DFT results

intermetallic CaIn₆Sn (space group P4/mmm, #123), tin-119 Mössbauer spectra by r²SCAN -> δ_IS (Sn, rel. to CaSnO₃ or SnO₂) 2.89 mm/s, tin quadrupole splitting Δ 0.36 mm/s, principal component of the electric field gradient at the tin site -4.34 ×10²¹ V/m², EFG asymmetry (Sn) 0.00
Fe₄Co₂SnSi (iron cobalt tin silicide) (space group P4̄m2, #115), tin-119 Mössbauer spectra by r²SCAN -> δ_IS (Sn, rel. to CaSnO₃ or SnO₂) 1.24 mm/s, tin quadrupole splitting Δ 0.02 mm/s, principal component of the electric field gradient at the tin site -0.27 ×10²¹ V/m², EFG asymmetry (Sn) 0.00
intermetallic Mg₆PdSn₂ (space group P6̄2m, #189), tin-119 Mössbauer spectra by r²SCAN -> δ_IS (Sn, rel. to CaSnO₃ or SnO₂) 2.11 mm/s, tin quadrupole splitting Δ -1.78 mm/s, principal component of the electric field gradient at the tin site 21.5 ×10²¹ V/m², EFG asymmetry (Sn) 0.00
SrMgSn(PO₄)₂ (space group P1̄, #2), tin-119 Mössbauer spectra by r²SCAN -> δ_IS (Sn, rel. to CaSnO₃ or SnO₂) 3.14 mm/s, tin quadrupole splitting Δ 2.09 mm/s, principal component of the electric field gradient at the tin site -25.1 ×10²¹ V/m², EFG asymmetry (Sn) 0.18
Na2Cr2SnS6 (space group C2/m), 119Sn Mössbauer spectrum by r²SCAN -> δ_IS (Sn, rel. to CaSnO₃ or SnO₂) 1.22 mm/s, tin quadrupole splitting Δ 0.38 mm/s, principal component of the electric field gradient at the tin site -4.51 ×10²¹ V/m², EFG asymmetry (Sn) 0.36
Sr₃Sn₂Si₂ (strontium tin silicide) (space group Immm, #71), tin-119 Mössbauer spectra by r²SCAN -> δ_IS (Sn, rel. to CaSnO₃ or SnO₂) 1.95 mm/s, tin quadrupole splitting Δ 1.54 mm/s, principal component of the electric field gradient at the tin site -18.2 ×10²¹ V/m², EFG asymmetry (Sn) 0.36
La₁₀Sn₃Ge₃ (lanthanum tin germanide) (space group P6̄2m, #189), tin-119 Mössbauer spectra by r²SCAN -> δ_IS (Sn, rel. to CaSnO₃ or SnO₂) 1.89 mm/s, tin quadrupole splitting Δ -0.56 mm/s, principal component of the electric field gradient at the tin site 6.58 ×10²¹ V/m², EFG asymmetry (Sn) 0.47
Y3ScSn2C (space group Immm), 119Sn Mössbauer spectrum by r²SCAN -> δ_IS (Sn, rel. to CaSnO₃ or SnO₂) 1.75 mm/s, tin quadrupole splitting Δ -0.43 mm/s, principal component of the electric field gradient at the tin site 4.93 ×10²¹ V/m², EFG asymmetry (Sn) 0.60
Sc₃SnCN (space group P3̄m1, #164), tin-119 Mössbauer spectra by r²SCAN -> δ_IS (Sn, rel. to CaSnO₃ or SnO₂) 2.24 mm/s, tin quadrupole splitting Δ 3.09 mm/s, principal component of the electric field gradient at the tin site -37.2 ×10²¹ V/m², EFG asymmetry (Sn) 0.00
Cs2Sn2ICl5 (space group Amm2), 119Sn Mössbauer spectrum by r2SCAN+rVV10 -> δ_IS (Sn, rel. to CaSnO₃ or SnO₂) 4.01 mm/s, tin quadrupole splitting Δ 0.44 mm/s, principal component of the electric field gradient at the tin site -5.09 ×10²¹ V/m², EFG asymmetry (Sn) 0.52
intermetallic Zr₆IrSn₂ (space group P6̄2m, #189), tin-119 Mössbauer spectra by r²SCAN -> δ_IS (Sn, rel. to CaSnO₃ or SnO₂) 1.71 mm/s, tin quadrupole splitting Δ -1.22 mm/s, principal component of the electric field gradient at the tin site 14.7 ×10²¹ V/m², EFG asymmetry (Sn) 0.00
Sr2Sn (space group Pnma), 119Sn Mössbauer spectrum by r²SCAN -> δ_IS (Sn, rel. to CaSnO₃ or SnO₂) 1.85 mm/s, tin quadrupole splitting Δ -0.16 mm/s, principal component of the electric field gradient at the tin site 1.88 ×10²¹ V/m², EFG asymmetry (Sn) 0.41
Ca₂Pd₃SnGe₄ (calcium palladium tin germanide) (space group P4̄m2, #115), tin-119 Mössbauer spectra by r²SCAN -> δ_IS (Sn, rel. to CaSnO₃ or SnO₂) 1.77 mm/s, tin quadrupole splitting Δ 0.55 mm/s, principal component of the electric field gradient at the tin site -6.61 ×10²¹ V/m², EFG asymmetry (Sn) 0.00
intermetallic TiSn (space group Pnma, #62), tin-119 Mössbauer spectra by r²SCAN -> δ_IS (Sn, rel. to CaSnO₃ or SnO₂) 1.80 mm/s, tin quadrupole splitting Δ -0.73 mm/s, principal component of the electric field gradient at the tin site 8.71 ×10²¹ V/m², EFG asymmetry (Sn) 0.21
Sc2SnP (space group Cmcm), 119Sn Mössbauer spectrum by r²SCAN -> δ_IS (Sn, rel. to CaSnO₃ or SnO₂) 1.93 mm/s, tin quadrupole splitting Δ 1.44 mm/s, principal component of the electric field gradient at the tin site 15.2 ×10²¹ V/m², EFG asymmetry (Sn) 0.98
LaRhPdSnAs (space group P4/nmm, #129), tin-119 Mössbauer spectra by r²SCAN -> δ_IS (Sn, rel. to CaSnO₃ or SnO₂) 1.75 mm/s, tin quadrupole splitting Δ -0.03 mm/s
Tl₂ZnSnS₄ (thallium zinc tin sulfide) (space group I4̄2m, #121), tin-119 Mössbauer spectra by r2SCAN+rVV10 -> δ_IS (Sn, rel. to CaSnO₃ or SnO₂) 1.37 mm/s, tin quadrupole splitting Δ 0.44 mm/s, principal component of the electric field gradient at the tin site -5.32 ×10²¹ V/m², EFG asymmetry (Sn) 0.00
BaZn2GaSn (space group I4mm), 119Sn Mössbauer spectrum by r²SCAN -> δ_IS (Sn, rel. to CaSnO₃ or SnO₂) 1.96 mm/s, tin quadrupole splitting Δ -0.39 mm/s, principal component of the electric field gradient at the tin site 4.76 ×10²¹ V/m², EFG asymmetry (Sn) 0.00
intermetallic Ca₃PdAu₂Sn₃ (space group P6̄2m, #189), tin-119 Mössbauer spectra by r²SCAN -> δ_IS (Sn, rel. to CaSnO₃ or SnO₂) 1.91 mm/s, tin quadrupole splitting Δ -0.82 mm/s, principal component of the electric field gradient at the tin site 9.20 ×10²¹ V/m², EFG asymmetry (Sn) 0.70
MnIn₂SnBr₆ (manganese indium tin bromide) (space group P2₁/c, #14), tin-119 Mössbauer spectra by r2SCAN+rVV10 -> δ_IS (Sn, rel. to CaSnO₃ or SnO₂) 4.19 mm/s, tin quadrupole splitting Δ 0.14 mm/s, principal component of the electric field gradient at the tin site 1.44 ×10²¹ V/m², EFG asymmetry (Sn) 0.97
Tl3NpSn2S6 (space group C2/m), 119Sn Mössbauer spectrum by r2SCAN+rVV10 -> δ_IS (Sn, rel. to CaSnO₃ or SnO₂) 3.33 mm/s, tin quadrupole splitting Δ 0.06 mm/s, principal component of the electric field gradient at the tin site -0.63 ×10²¹ V/m², EFG asymmetry (Sn) 0.61
SnTa₃S₆ (tin tantalum sulfide) (space group P6₃/mcm, #193), tin-119 Mössbauer spectra by r²SCAN -> δ_IS (Sn, rel. to CaSnO₃ or SnO₂) 3.88 mm/s, tin quadrupole splitting Δ 0.11 mm/s, principal component of the electric field gradient at the tin site -1.29 ×10²¹ V/m², EFG asymmetry (Sn) 0.00
Ca₂Au₄SnGe₃ (calcium gold tin germanide) (space group P4̄m2, #115), tin-119 Mössbauer spectra by r²SCAN -> δ_IS (Sn, rel. to CaSnO₃ or SnO₂) 2.09 mm/s, tin quadrupole splitting Δ 0.78 mm/s, principal component of the electric field gradient at the tin site -9.44 ×10²¹ V/m², EFG asymmetry (Sn) 0.00
dolomite-type SrSn(BO₃)₂, tin-119 Mössbauer spectra by r²SCAN -> δ_IS (Sn, rel. to CaSnO₃ or SnO₂) -0.06 mm/s, tin quadrupole splitting Δ -0.01 mm/s, principal component of the electric field gradient at the tin site 0.061 ×10²¹ V/m², EFG asymmetry (Sn) 0.00
AgSnAsSe₃ (space group P2₁/m, #11), tin-119 Mössbauer spectra by r2SCAN+rVV10 -> δ_IS (Sn, rel. to CaSnO₃ or SnO₂) 3.56 mm/s, tin quadrupole splitting Δ -0.82 mm/s, principal component of the electric field gradient at the tin site 9.86 ×10²¹ V/m², EFG asymmetry (Sn) 0.21
Li₂USnSe₄ (lithium uranium tin selenide) (space group P2/m, #10), tin-119 Mössbauer spectra by r²SCAN -> δ_IS (Sn, rel. to CaSnO₃ or SnO₂) 3.89 mm/s, tin quadrupole splitting Δ -0.09 mm/s, principal component of the electric field gradient at the tin site 1.05 ×10²¹ V/m², EFG asymmetry (Sn) 0.36
intermetallic BaAu₂ZnSn (space group I4̄m2, #119), tin-119 Mössbauer spectra by r²SCAN -> δ_IS (Sn, rel. to CaSnO₃ or SnO₂) 1.94 mm/s, tin quadrupole splitting Δ 0.69 mm/s, principal component of the electric field gradient at the tin site -8.30 ×10²¹ V/m², EFG asymmetry (Sn) 0.00
SrAuZn2Sn (space group I4mm), 119Sn Mössbauer spectrum by r²SCAN -> δ_IS (Sn, rel. to CaSnO₃ or SnO₂) 1.94 mm/s, tin quadrupole splitting Δ -0.85 mm/s, principal component of the electric field gradient at the tin site 10.3 ×10²¹ V/m², EFG asymmetry (Sn) 0.00
intermetallic HfVSn₄ (space group I4/mcm, #140), tin-119 Mössbauer spectra by r²SCAN -> δ_IS (Sn, rel. to CaSnO₃ or SnO₂) 2.11 mm/s, tin quadrupole splitting Δ 1.72 mm/s, principal component of the electric field gradient at the tin site -20.6 ×10²¹ V/m², EFG asymmetry (Sn) 0.21
intermetallic YRh₂Sn (space group P6₃/mmc, #194), tin-119 Mössbauer spectra by r²SCAN -> δ_IS (Sn, rel. to CaSnO₃ or SnO₂) 1.61 mm/s, tin quadrupole splitting Δ -1.20 mm/s, principal component of the electric field gradient at the tin site 14.5 ×10²¹ V/m², EFG asymmetry (Sn) 0.00
SrSn₃Br₈ (strontium tin bromide) (space group R3̄m, #166), tin-119 Mössbauer spectra by r2SCAN+rVV10 -> δ_IS (Sn, rel. to CaSnO₃ or SnO₂) 4.26 mm/s, tin quadrupole splitting Δ -0.23 mm/s, principal component of the electric field gradient at the tin site 2.75 ×10²¹ V/m², EFG asymmetry (Sn) 0.11
intermetallic Sc₃FeGa₃Sn₂ (space group P6̄2m, #189), tin-119 Mössbauer spectra by r²SCAN -> δ_IS (Sn, rel. to CaSnO₃ or SnO₂) 1.80 mm/s, tin quadrupole splitting Δ 0.94 mm/s, principal component of the electric field gradient at the tin site -11.4 ×10²¹ V/m², EFG asymmetry (Sn) 0.00